formula, case, theory, remark, result
S out-diffusion at the Ta(110) surface, "S areal density 1.6 nm⁻², from the energetically preferred site 2.15–4.3 Å below the surface to that in the top 2.15 Å", BEEF-vdW + harmonic transition-state theory on rescaled rev-vdW-DF2 geometries and vibrations, not checked against measurements; the saddle leads to a state with a displaced host atom, log₁₀ rate constant (s⁻¹) at 200 °C -3.7; log₁₀ rate constant (s⁻¹) at 300 °C -0.8; log₁₀ rate constant (s⁻¹) at 400 °C 1.3
a regular As-As bond near the interface of Al2O3 on As-terminated GaAs(001), "1.0 Å into the GaAs from interface 1, the upper As-terminated (001) face of GaAs against Al2O3, at a site bonded to 1 As + 2 Ga, Fermi level at the VBM of GaAs", r2SCAN meta-GGA, one site in one model; not checked against measurements, ΔEf for charge 0 relative to the neutral site as built -0.02 eV; ΔEf for charge -1 relative to the neutral site as built 1.21 eV
"dissociation of adsorbed Si2Cl6 into adsorbed SiCl2SiCl3 and Cl on the I-covered, Si-terminated Mo3Si(110) surface (5.2 I nm⁻²)", surface cell area 1.35 nm², harmonic transition-state theory on optB88-vdW//rev-vdW-DF2, "the same calculation in rev-vdW-DF2 missed its lab check on clean surfaces' barriers; a lower path may have been missed; only an estimate, as no saddle converged; may be too fast, as any rise to the separated fragments isn't counted", "log₁₀ of the forward rate constant kf (s⁻¹) at 200 °C 0.9; log₁₀ of the forward rate constant kf (s⁻¹) at 300 °C 2.8; log₁₀ of the forward rate constant kf (s⁻¹) at 400 °C 4.1; log10 of the reactive uptake coefficient at 300 °C, excluding site blocking by the layer -7.3"
Si (Fd-3m) with Cd on 1.56% of the Si sites (7.7×10²⁰ cm⁻³), "periodic array of neutral dopants, at the undoped r2SCAN lattice, no spin-orbit coupling", LAK on r²SCAN geometries, not checked against measurements; its carriers are neither clearly free nor bound; the valence band edge is ill-defined, energy shift on doping of the lowest component of the split valence band maximum in the minority-spin channel -0.349 eV; share of the valence-band-edge spectral weight in its lowest-energy split component (minority spin) 52 %; shift of the second-lowest minority-spin VBM-derived level upon doping 0.618 eV; host VBM character of the second-lowest VBM-derived minority-spin level 46 %
transition state 2 for aqueous-phase rupture of the Si–Ge bond by H₂O with H3PO4 assistance in a Si(GeH3)3-GeH3 cluster representing SiGe, "3 further explicit waters, etchant at 1 mol/L, direct path with no adduct; at this point: 2 H transfers", ωB97M-V/SMD//B3LYP-D4, -, intrinsic atomic orbital partial charge on the central silicon atom 0.57 e; IAO partial charge of the leaving germanium atom -0.18 e
cubic Dy2O3, Ag_i, HSE06 hybrid DFT, a lower state may be missing; the carriers may be the host's own; a charge may not be stable; a further charge may be stable; this method missed its lab check, most positive thermodynamically stable charge state 3 e
monoclinic Ga2O3, "H_i-Zn_Ga complex, 4-fold O-coordinated Ga site, mean distance 1.84 Å, total magnetic moment 1 μB for q = +1 and 0 μB for q = 0", DD-r²SCAN, "the host also self-traps holes; such barriers missed their lab check, and real ones can be far lower", Marcus barrier for hole capture in charge state 0 0.00 eV
addition reaction OsO4 + BCl3 → OsO3(BCl2O)Cl in the gas phase, -, PW6B95-D3(BJ) on a saddle from the learned potential OrbMol-v2, not checked against measurements; DFT didn't confirm this saddle, "transition-state energy without ZPE or thermal corrections vs. the free reactants (singlet route, step 2 of 2) 41.1 kJ mol⁻¹"